Crystal	Symmetry	Theory	Result
ThSbTe	P4/nmm	r²SCAN+rVV10	density 8.90 g/cm³; energy above competing phases -48 meV/atom; cohesive energy 5.07 eV/atom; states at Fermi level 0.41 per eV per atom
Sc2ZrTe4	C2/m	PBEsol	resistivity at 300 K of a square wire 8 nm wide 104.6 μΩ cm
Ca6Al2O	C2/m	r²SCAN	width of the hyperbolic range of photon energy 0.27 eV; chroma C* 4; lightness L* 79; redness a* 2; yellowness b* 4; least plasma energy over polarisations 1.64 eV
Sc2In4O9	P-3c1	HSE06	volume 12.3 Å³/atom
zincblende Ge0.5Si0.5	-	r²SCAN, for one domain at 0 K	size of the longitudinal piezoelectric coefficient d along c 0.0 pC/N
Bi2AlSe4Br	C2/m	HSE06	calculated least direct gap 1.97 eV
barium arsenate (Ba3(AsO4)2)	R-3m	derived from AMSET without the carriers' screening of phonons (r²SCAN's bands fitted to HSE06's, with spin-orbit coupling), and from the phonons' Boltzmann equation (r²SCAN)	peak figure of merit with electrons at 900 K for the lattice scaled from 300 K 0.193
AgAlSeS	Cc	r²SCAN+rVV10	shear modulus 18 GPa; Young's modulus 48 GPa
Os2Al3	I4/mmm	r²SCAN	calculated band gap 0.00 eV
AuTl8(310) surface	I4/mmm	r²SCAN	surface energy 0.31 J/m2
AuZnGa	F-43m	the bands' velocities (r²SCAN, with PBEsol's spin-orbit correction)	plasma energy in r2SCAN, with any correction for spin-orbit coupling 8.58 eV
CaBeGe	P-6m2	r²SCAN	root-mean-square Fermi velocity 4.98 10⁵ m/s; plasma frequency along a 3.74 eV; plasma frequency along b 3.74 eV; plasma frequency along c 2.46 eV
Ca3Mo2O7	Cmc2_1	r²SCAN, with PBEsol+U's ε∞	highest vibration at Γ, with the longitudinal shift 753 cm⁻¹
Na5Mg3Sb2O10	P1	r²SCAN+U	electronic permittivity 3.43; lowest optical vibration at Γ 105 cm⁻¹; highest vibration at Γ, with the longitudinal shift 665 cm⁻¹; lowest polar vibration 105 cm⁻¹; static birefringence 0.811
NbIrGe	Pnma	PBEsol	shear modulus 103 GPa; Young's modulus 271 GPa
HgIn4Te3	P2/c	phonons alone in r²SCAN, at 300 K	mean free path of electrons at 300 K in r2SCAN 3.4 nm